First-principles data

Within HSE, substitutional Pb on the Ga site (PbGa) in Ga1 N1 (charge 0, spin 1/2, about C3v symmetry, nucleus: Ga with 4 N at 1.93 to 1.95 Å, 6.78 Å from the atom with the most spin, mean of 6 alike) is found to have a nuclear quadrupole coupling constant (NQCC) of gallium-69 of 3.84 MHz, an asymmetry parameter of the electric-field-gradient (EFG) tensor of 0.34 and a net unpaired spin inside the atomic Voronoi polyhedron of 0.001 electrons.